Calculated properties

Calculations on TlPbBr3 (space group R-3c) with GGA-PBEsol yield a m$_h$* (harmonic average over directions) of 0.294 m_e and an E − E(Pnma) of 51.95 meV/atom. With r²SCAN, we obtain for guanajuatite (dibismuth triselenide) (-0.75% uniaxial strain along [010]) a computed lowest direct bandgap of 1.293 eV. Measurements on unstrained Bi2Se3 (tetradymite, R-3m) find a band gap of 0.27 eV (298 K). Calculations on Rh$_3$Al$_4$ (space group R$\bar{3}$m, No. 166) with vdW-DF-C09 yield a DOS within ~0.2 eV of E$_F$ of 0.474 states/eV per atom. Calculations on HfCo6Ge6 (space group P6/mmm) with PET-OMat-S (machine-learned potential) yield an enthalpy of formation of -0.31 eV per atom.